formula & symmetry & case & theory & result \\
\hline
A15-type V₃Ge & - & - & HSE06 & density of states within about 0.4 eV of the Fermi energy 0.892 states/eV per atom \\
MgNi₃B & No. 221 & neutral vacancy on the B sublattice, relative to the pure elements, supercell of 35 atoms & r2SCAN & formation energy -0.1 eV \\
ZrRhAs & F-43m & (110) surface, 4.3 Å film & r2SCAN & conduction band minimum below the vacuum level 3.5 eV \\
W₄Mo₂C₃ & No. 8 & neutral vacancy on the W sublattice (site 1 of 3), 27-site supercell & HSE06 & density of states within about 0.4 eV of the Fermi energy 0.389 states/eV per atom \\
ScZn₂Ga₂(100) slab & No. 139 & thickness t = 3.9 Å & r2SCAN & surface energy per unit area 1.2 J/m^2 \\
TiNb₃C₂P₂(11-20) slab & No. 156 & thickness t = 8.1 Å & PBEsol & density of states within about 0.2 eV of the Fermi energy 0.558 states/eV per atom \\
Pt3Al & Pm-3m & Ti substituting for Pt, 4.17% Ti & r2SCAN & unit-cell parameter a 3.896 Å; average bond length at the dopant site (12 nearest neighbors) 2.747 Å; change in average atomic volume 0.369 % \\
K₂CrOF₅ & No. 63 & S on the F site (site 2 of 3), doped with 10% sulfur & DD-r²SCANH & theoretical maximum gap around the Fermi energy 3.815 eV; theoretical HOMO-LUMO energy gap ΔE_HL 3.815 eV; total magnetization of the cell 3 μ_B; maximum local spin moment 1.515 μ_B \\